methylated amorphous SiO2 (a model of SiOCH), with 2.8 Si-CH3 and 1.4 OH per nm², reaction O-H* + Ru(EtCp)(dmpd) → O-Ru(EtCp)* + Hdmpd (Ru(EtCp)(dmpd) = (2,4-dimethylpentadienyl)(ethylcyclopentadienyl)ruthenium), 1.45 nm² cell | r2SCAN+rVV10 (remark: one patch of a glass that a learned potential made; the slab may have a lower form) | length of the new Ru-O bond in the product: 1.93 Å